When TlLi2I3 [P-4m2] (at 3 gigapascals) is calculated with DFT (PBEsol) (remark: without LO-TO splitting), the highest Γ-point phonon frequency is 418 cm⁻¹.
We ran DFT (PBEsol) on NbRh5 [Cmmm] (-1.2% biaxial strain in the (001) plane) (remark: without LO-TO splitting) and found that its highest Γ-point phonon frequency is 262 cm⁻¹.